First-principles data

amorphous InGaZnO4, Zn atom (bonded to 4 O; 3.62 Å from the defect) at interstitial H (charge -1; as a hydroxyl; nearest metals Ga at 2.3 Å, In at 2.8 Å, In at 2.9 Å, In at 3.2 Å and In at 3.3 Å) by r2SCAN (remark: not checked against measurements; a learned potential made the glass; it may ionize in a larger cell; metals trap two of the electrons, and in HSE06 such forms are almost never as stable as charge +1; without the cell's charged background, about 0.2 eV higher per unit of positive charge; with the core hole its sign may differ) -> ΔEB(Zn 1s, initial state) with respect to the pristine-film Zn average -0.18 eV, initial-state Zn 1s core-level shift (CLS) from the same atom's binding energy in the pristine structure -0.14 eV